Simulation summary

1. monoclinic Ti5Pt3Si8 in Pm, No. 6: DFT (LDA) density of electronic states g(E) within roughly 0.4 eV on either side of the Fermi level 0.537 states/eV per atom
2. rhombohedral nickel oxide (NiO) in R-3m, No. 166, -1.5% uniaxial strain along [11-20]: DFT-PBEsol maximum atom-resolved spin moment 1.259 μB, total energy per atom referenced to zero strain 1.134 meV atom⁻¹, stress along the uniaxial loading direction (positive for tension) -2.661 GPa; vs lab value: unstrained NiO (rhombohedral, R-3m): ordered moment = 2 μB (for Ni, neutron diffraction)